First-principles data

Formula & System & Method & Remark & Result \\
\hline
wurtzite GaN with 33.3% Sc on the cation sublattice & (0001) film at 0% biaxial strain, one quasi-random Ga32Sc16N48 cell, single domain & r²SCAN+rVV10 & not checked against measurements & piezoelectric stress coefficient e$_{33}$ 1.75 C/m²; piezoelectric stress coefficient e$_{31}$ -0.56 C/m²; piezoelectric stress coefficient e$_{15}$ -0.26 C/m²; e$_{31}$,eff of a substrate-clamped thin film -1.50 C/m² \\
magnesium- and tantalum-codoped wurtzite AlN, with 25% and 12.5% of cation sites occupied, respectively & (0001) film at -1% biaxial strain, one quasi-random Al30Mg12Ta6N48 cell, single domain & GGA-PBEsol & not checked against measurements & piezoelectric stress coefficient e$_{33}$ 1.84 C/m²; piezoelectric stress coefficient e$_{31}$ -0.63 C/m²; piezoelectric stress coefficient e$_{15}$ -0.37 C/m²; e$_{31}$,eff of a substrate-clamped thin film -1.49 C/m² \\
magnesium- and niobium-codoped wurtzite GaN, with 25% and 12.5% of cation sites occupied, respectively & stress-free, one quasi-random Ga30Mg12Nb6N48 cell, single domain & GGA-PBEsol & not checked against measurements & piezoelectric stress coefficient e$_{33}$ 1.27 C/m²; piezoelectric stress coefficient e$_{31}$ -0.42 C/m²; piezoelectric stress coefficient e$_{15}$ -0.25 C/m²; e$_{31}$,eff of a substrate-clamped thin film -0.94 C/m² \\
Y/Nb co-substituted Pca2₁ HfO$_{2}$ (Y on 3.12% of cation sites, Nb on 3.12% of cation sites) & stress-free, one quasi-random Hf30YNbO64 cell, single domain, axis 1 the long one and 3 along the polarization as counted from fluorite & DFT-LDA & not checked against measurements & piezoelectric stress coefficient e$_{33}$ -1.49 C/m²; piezoelectric stress coefficient e$_{31}$ -1.34 C/m²; piezoelectric stress coefficient e$_{32}$ -1.38 C/m²; piezoelectric stress coefficient e$_{15}$ -0.17 C/m²; piezoelectric stress coefficient e$_{24}$ 0.73 C/m² \\
vacancy-compensated Ca-doped Pca2₁ Hf$_{0.5}$Zr$_{0.5}$O$_{2}$, Ca on 3.12% of cation sites and vacancies on 1.56% of O sites & (111) film at -2% biaxial strain, one quasi-random Zr16Hf15CaO63 cell, single domain, axis 1 the long one and 3 along the polarization as counted from fluorite & DFT-LDA & not checked against measurements & piezoelectric stress coefficient e$_{33}$ -2.09 C/m²; piezoelectric stress coefficient e$_{31}$ -0.63 C/m²; piezoelectric stress coefficient e$_{32}$ -1.73 C/m²; piezoelectric stress coefficient e$_{15}$ -0.03 C/m²; piezoelectric stress coefficient e$_{24}$ 0.75 C/m² \\
wurtzite Al0.75Sc0.25N with Ca on 4.17% of the cation sites and Hf on 4.17% of the cation sites & stress-free, one quasi-random Al32Sc12Hf2Ca2N48 cell, single domain & r²SCAN & not checked against measurements & piezoelectric stress coefficient e$_{33}$ 2.22 C/m²; piezoelectric stress coefficient e$_{31}$ -0.68 C/m²; piezoelectric stress coefficient e$_{15}$ -0.29 C/m²; e$_{31}$,eff of a substrate-clamped thin film -1.91 C/m² \\
wurtzite AlN with 8.33% Sb on the cation sublattice & stress-free, one quasi-random Al44Sb4N48 cell, single domain & HSE & not checked against measurements & piezoelectric stress coefficient e$_{33}$ 0.84 C/m²; piezoelectric stress coefficient e$_{31}$ -0.54 C/m²; piezoelectric stress coefficient e$_{15}$ -0.08 C/m²; e$_{31}$,eff of a substrate-clamped thin film -0.78 C/m² \\
polar orthorhombic (Pca21) HfO2 with Ce on 6.25% of the cation sites & (001) film at +3% biaxial strain, one quasi-random Hf30Ce2O64 cell, single domain, axis 1 the long one and 3 along the polarization as counted from fluorite & DFT-LDA & not checked against measurements & piezoelectric stress coefficient e$_{33}$ -2.44 C/m²; piezoelectric stress coefficient e$_{31}$ -3.04 C/m²; piezoelectric stress coefficient e$_{32}$ -1.92 C/m²; piezoelectric stress coefficient e$_{15}$ -0.59 C/m²; piezoelectric stress coefficient e$_{24}$ 0.43 C/m² \\
zinc- and titanium-codoped wurtzite AlN, with 16.7% and 16.7% of cation sites occupied, respectively & (0001) film at -2% biaxial strain, one quasi-random Al32Zn8Ti8N48 cell, single domain & GGA-PBEsol & not checked against measurements & piezoelectric stress coefficient e$_{33}$ 1.16 C/m²; piezoelectric stress coefficient e$_{31}$ -0.69 C/m²; piezoelectric stress coefficient e$_{15}$ -0.39 C/m²; e$_{31}$,eff of a substrate-clamped thin film -1.13 C/m² \\
zinc- and hafnium-codoped wurtzite AlN, with 25% and 25% of cation sites occupied, respectively & stress-free, one quasi-random Al24Zn12Hf12N48 cell, single domain & GGA-PBEsol & not checked against measurements & piezoelectric stress coefficient e$_{33}$ 3.10 C/m²; piezoelectric stress coefficient e$_{31}$ -0.57 C/m²; piezoelectric stress coefficient e$_{15}$ -0.29 C/m²; e$_{31}$,eff of a substrate-clamped thin film -2.70 C/m² \\
ZrO$_{2}$:Si (Pca2₁, Si on 6.25% of cation sites) & stress-free, one quasi-random Zr30Si2O64 cell, single domain, axis 1 the long one and 3 along the polarization as counted from fluorite & r²SCAN+rVV10 & not checked against measurements & piezoelectric stress coefficient e$_{33}$ -1.63 C/m²; piezoelectric stress coefficient e$_{31}$ -1.64 C/m²; piezoelectric stress coefficient e$_{32}$ -1.65 C/m²; piezoelectric stress coefficient e$_{15}$ -0.30 C/m²; piezoelectric stress coefficient e$_{24}$ 0.83 C/m² \\
Pca21-phase Hf$_{0.5}$Zr$_{0.5}$O$_{2}$ with Mo on 12.5% and vacancies on 6.25% of the cation sites, the vacancies compensating the dopant charge & stress-free, one quasi-random Zr14Hf12Mo4O64 cell, single domain, axis 1 the long one and 3 along the polarization as counted from fluorite & GGA-PBEsol & not checked against measurements; functionals disagree widely & piezoelectric stress coefficient e$_{33}$ -0.95 C/m² \\
wurtzite AlN with 16.7% In on the cation sublattice & (0001) film at -1% biaxial strain, one quasi-random Al40In8N48 cell, single domain & r²SCAN+rVV10 & not checked against measurements & piezoelectric stress coefficient e$_{33}$ 1.21 C/m²; piezoelectric stress coefficient e$_{31}$ -0.66 C/m²; piezoelectric stress coefficient e$_{15}$ -0.42 C/m²; e$_{31}$,eff of a substrate-clamped thin film -1.00 C/m² \\
Hf$_{0.5}$Zr$_{0.5}$O$_{2}$:Ti (Pca2₁, Ti on 6.25% of cation sites) & (001) film at -1% biaxial strain, one quasi-random Hf15Zr15Ti2O64 cell, single domain, axis 1 the long one and 3 along the polarization as counted from fluorite & GGA-PBEsol & not checked against measurements & piezoelectric stress coefficient e$_{33}$ -1.20 C/m²; piezoelectric stress coefficient e$_{31}$ -1.53 C/m²; piezoelectric stress coefficient e$_{32}$ -1.77 C/m²; piezoelectric stress coefficient e$_{15}$ -0.24 C/m²; piezoelectric stress coefficient e$_{24}$ 0.85 C/m² \\
wurtzite AlN with Ca on 2.08% of the cation sites and O on 2.08% of the anion sites & stress-free, one quasi-random Al47CaN47O cell, single domain & r²SCAN+rVV10 & not checked against measurements & piezoelectric stress coefficient e$_{33}$ 1.55 C/m²; piezoelectric stress coefficient e$_{31}$ -0.61 C/m²; piezoelectric stress coefficient e$_{15}$ -0.33 C/m²; e$_{31}$,eff of a substrate-clamped thin film -1.07 C/m² \\
Y/Ta co-substituted Pca2₁ HfO$_{2}$ (Y on 6.25% of cation sites, Ta on 6.25% of cation sites) & (001) film at 0% biaxial strain, one quasi-random Hf28Y2Ta2O64 cell, single domain, axis 1 the long one and 3 along the polarization as counted from fluorite & DFT-LDA & not checked against measurements & piezoelectric stress coefficient e$_{33}$ -1.50 C/m²; piezoelectric stress coefficient e$_{31}$ -1.29 C/m²; piezoelectric stress coefficient e$_{32}$ -1.35 C/m²; piezoelectric stress coefficient e$_{15}$ -0.15 C/m²; piezoelectric stress coefficient e$_{24}$ 0.74 C/m² \\
wurtzite AlN with Zr on 12.5% of the cation sites and compensating vacancies on 4.17% of the cation sites & stress-free, one quasi-random Al40Zr6N48 cell, single domain & r²SCAN & not checked against measurements & piezoelectric stress coefficient e$_{33}$ 2.24 C/m²; piezoelectric stress coefficient e$_{31}$ -0.55 C/m²; piezoelectric stress coefficient e$_{15}$ -0.25 C/m²; e$_{31}$,eff of a substrate-clamped thin film -1.45 C/m² \\
HfO$_{2}$:Ti (Pca2₁, Ti on 12.5% of cation sites) & (001) film at +2% biaxial strain, one quasi-random Hf28Ti4O64 cell, single domain, axis 1 the long one and 3 along the polarization as counted from fluorite & DFT-LDA & not checked against measurements & piezoelectric stress coefficient e$_{33}$ -2.75 C/m²; piezoelectric stress coefficient e$_{31}$ -4.33 C/m²; piezoelectric stress coefficient e$_{32}$ -2.71 C/m²; piezoelectric stress coefficient e$_{15}$ -0.70 C/m²; piezoelectric stress coefficient e$_{24}$ 0.45 C/m² \\
vacancy-compensated Ca-doped Pca2₁ ZrO$_{2}$, Ca on 3.12% of cation sites and vacancies on 1.56% of O sites & (111) film at -2% biaxial strain, one quasi-random Zr31CaO63 cell, single domain, axis 1 the long one and 3 along the polarization as counted from fluorite & r²SCAN+rVV10 & not checked against measurements & piezoelectric stress coefficient e$_{33}$ -2.13 C/m²; piezoelectric stress coefficient e$_{31}$ -1.00 C/m²; piezoelectric stress coefficient e$_{32}$ -2.11 C/m²; piezoelectric stress coefficient e$_{15}$ -0.12 C/m²; piezoelectric stress coefficient e$_{24}$ 0.70 C/m² \\
noncentrosymmetric orthorhombic Pca2₁ polymorph of HfO$_{2}$ & (101) film at +1% biaxial strain, single domain, axis 1 the long one and 3 along the polarization as counted from fluorite & r²SCAN & not checked against measurements & piezoelectric stress coefficient e$_{33}$ -1.28 C/m²; piezoelectric stress coefficient e$_{31}$ -2.10 C/m²; piezoelectric stress coefficient e$_{32}$ -1.43 C/m²; piezoelectric stress coefficient e$_{15}$ -0.33 C/m²; piezoelectric stress coefficient e$_{24}$ 0.64 C/m² \\
wurtzite Al0.75Sc0.25N with Be on 6.25% of the cation sites and compensating vacancies on 2.08% of the N sites & stress-free, one quasi-random Al33Sc12Be3N47 cell, single domain & r²SCAN & not checked against measurements & piezoelectric stress coefficient e$_{33}$ 2.02 C/m²; piezoelectric stress coefficient e$_{31}$ -0.56 C/m²; piezoelectric stress coefficient e$_{15}$ -0.22 C/m²; e$_{31}$,eff of a substrate-clamped thin film -1.53 C/m² \\
wurtzite ZnO with Be on 33.3% of the cation sites & stress-free, one quasi-random Zn32Be16O48 cell, single domain & r²SCAN+rVV10 & not checked against measurements & piezoelectric stress coefficient e$_{33}$ 1.04 C/m²; piezoelectric stress coefficient e$_{31}$ -0.55 C/m²; piezoelectric stress coefficient e$_{15}$ -0.40 C/m²; e$_{31}$,eff of a substrate-clamped thin film -1.02 C/m² \\
vacancy-compensated Al-doped Pca2₁ HfO$_{2}$, Al on 18.8% of cation sites and vacancies on 4.69% of O sites & stress-free, one quasi-random Hf26Al6O61 cell, single domain, axis 1 the long one and 3 along the polarization as counted from fluorite & r²SCAN+rVV10 & not checked against measurements; the polar phase is strongly distorted & piezoelectric stress coefficient e$_{33}$ -2.22 C/m²; piezoelectric stress coefficient e$_{31}$ -1.82 C/m²; piezoelectric stress coefficient e$_{32}$ -0.99 C/m²; piezoelectric stress coefficient e$_{15}$ -0.17 C/m²; piezoelectric stress coefficient e$_{24}$ 0.72 C/m² \\
HfO$_{2}$:(Al,F) in the polar Pca2₁ phase, 6.25% cation-site Al and 3.12% anion-site F & stress-free, one quasi-random Hf30Al2O62F2 cell, single domain, axis 1 the long one and 3 along the polarization as counted from fluorite & r²SCAN & not checked against measurements & piezoelectric stress coefficient e$_{33}$ -1.44 C/m²; piezoelectric stress coefficient e$_{31}$ -2.48 C/m²; piezoelectric stress coefficient e$_{32}$ -1.50 C/m²; piezoelectric stress coefficient e$_{15}$ -0.65 C/m²; piezoelectric stress coefficient e$_{24}$ 0.67 C/m² \\
wurtzite AlN with Ca on 16.7% of the cation sites and Hf on 16.7% of the cation sites & (0001) film at -3% biaxial strain, one quasi-random Al32Ca8Hf8N48 cell, single domain & r²SCAN & not checked against measurements & piezoelectric stress coefficient e$_{33}$ 0.97 C/m²; piezoelectric stress coefficient e$_{31}$ -0.85 C/m²; piezoelectric stress coefficient e$_{15}$ -0.56 C/m²; e$_{31}$,eff of a substrate-clamped thin film -1.26 C/m² \\
polar orthorhombic (Pca21) HfO2 with Gd on 6.25% of the cation sites, Ti on 3.12% of the cation sites and compensating vacancies on 1.56% of the O sites & stress-free, one quasi-random Hf29Gd2TiO63 cell, single domain, axis 1 the long one and 3 along the polarization as counted from fluorite & r²SCAN+rVV10 & not checked against measurements & piezoelectric stress coefficient e$_{33}$ -1.18 C/m²; piezoelectric stress coefficient e$_{31}$ -1.46 C/m²; piezoelectric stress coefficient e$_{32}$ -1.29 C/m²; piezoelectric stress coefficient e$_{15}$ -0.17 C/m²; piezoelectric stress coefficient e$_{24}$ 0.69 C/m² \\
vacancy-compensated Sm-doped Pca2₁ HfO$_{2}$, Sm on 18.8% of cation sites and vacancies on 4.69% of O sites & stress-free, one quasi-random Hf26Sm6O61 cell, single domain, axis 1 the long one and 3 along the polarization as counted from fluorite & HSE & not checked against measurements; the polar phase is strongly distorted & piezoelectric stress coefficient e$_{33}$ -0.52 C/m²; piezoelectric stress coefficient e$_{31}$ -0.44 C/m²; piezoelectric stress coefficient e$_{32}$ -0.36 C/m²; piezoelectric stress coefficient e$_{15}$ 0.12 C/m²; piezoelectric stress coefficient e$_{24}$ 0.51 C/m² \\
zinc- and silicon-codoped wurtzite AlN, with 16.7% and 16.7% of cation sites occupied, respectively & (0001) film at +3% biaxial strain, one quasi-random Al32Zn8Si8N48 cell, single domain & GGA-PBEsol & not checked against measurements & piezoelectric stress coefficient e$_{33}$ 1.86 C/m²; piezoelectric stress coefficient e$_{31}$ -0.35 C/m²; piezoelectric stress coefficient e$_{15}$ -0.15 C/m²; e$_{31}$,eff of a substrate-clamped thin film -1.00 C/m² \\
calcium- and germanium-codoped wurtzite GaN, with 8.33% and 8.33% of cation sites occupied, respectively & stress-free, one quasi-random Ga40Ca4Ge4N48 cell, single domain & DFT-LDA & not checked against measurements & piezoelectric stress coefficient e$_{33}$ 0.85 C/m²; piezoelectric stress coefficient e$_{31}$ -0.43 C/m²; piezoelectric stress coefficient e$_{15}$ -0.36 C/m²; e$_{31}$,eff of a substrate-clamped thin film -0.70 C/m² \\
magnesium- and hafnium-codoped wurtzite GaN, with 12.5% and 12.5% of cation sites occupied, respectively & stress-free, one quasi-random Ga36Mg6Hf6N48 cell, single domain & r²SCAN & not checked against measurements & piezoelectric stress coefficient e$_{33}$ 1.42 C/m²; piezoelectric stress coefficient e$_{31}$ -0.50 C/m²; piezoelectric stress coefficient e$_{15}$ -0.25 C/m²; e$_{31}$,eff of a substrate-clamped thin film -1.06 C/m² \\
vacancy-compensated Ca-doped Pca2₁ Hf$_{0.5}$Zr$_{0.5}$O$_{2}$, Ca on 6.25% of cation sites and vacancies on 3.12% of O sites & stress-free, one quasi-random Hf15Zr15Ca2O62 cell, single domain, axis 1 the long one and 3 along the polarization as counted from fluorite & r²SCAN+rVV10 & not checked against measurements & piezoelectric stress coefficient e$_{33}$ -1.20 C/m²; piezoelectric stress coefficient e$_{31}$ -0.90 C/m²; piezoelectric stress coefficient e$_{32}$ -1.57 C/m²; piezoelectric stress coefficient e$_{15}$ -0.14 C/m²; piezoelectric stress coefficient e$_{24}$ 0.60 C/m² \\
magnesium- and zirconium-codoped wurtzite AlN, with 16.7% and 16.7% of cation sites occupied, respectively & stress-free, one quasi-random Al32Mg8Zr8N48 cell, single domain & GGA-PBEsol & not checked against measurements & piezoelectric stress coefficient e$_{33}$ 2.49 C/m²; piezoelectric stress coefficient e$_{31}$ -0.72 C/m²; piezoelectric stress coefficient e$_{15}$ -0.32 C/m²; e$_{31}$,eff of a substrate-clamped thin film -2.15 C/m² \\